Calculated properties

## β-tellurium trioxide, Li_i, in equilibrium with the host's decomposition products
r²SCAN with HSE06 band edges results
ΔE_f(q = +1) with the Fermi energy at the VBM: -2.36 eV
ΔE_f(q = 0) with the Fermi energy at the VBM: 0.53 eV